First-principles data

- In diffusion along the (11-22)[1-100] symmetric tilt grain boundary in hcp Ru: DFT-PBEsol (remark: the same calculation in r2SCAN missed its lab check) Arrhenius activation energy for diffusion along [11̄00], including any point-defect formation term 4.35 eV, Arrhenius activation energy for diffusion along [112̄3̄], including any point-defect formation term 3.86 eV, activation energy in the easiest direction minus the bulk value -1.18 eV, activation energy in the easiest direction minus the bulk value, plus the segregation energy -1.80 eV
- P diffusion along the Σ3 (111)[1-10] symmetric tilt grain boundary in bcc Mo: DFT-r2SCAN (remark: this method missed its lab check) Arrhenius activation energy for diffusion along [11̄0], including any point-defect formation term 2.25 eV, Arrhenius activation energy for diffusion along [112̄], including any point-defect formation term 2.25 eV, activation energy in the easiest direction minus the bulk value -1.79 eV, activation energy in the easiest direction minus the bulk value, plus the segregation energy -3.61 eV